At the PET-OMat-S (machine-learned potential) level, Ag₂Pd₂Ba₃ (space group Immm) shows a bulk modulus K of 30 GPa.

According to PET-OMat-S (machine-learned potential), WZr₃ (space group Immm) has a bulk modulus K of 100 GPa.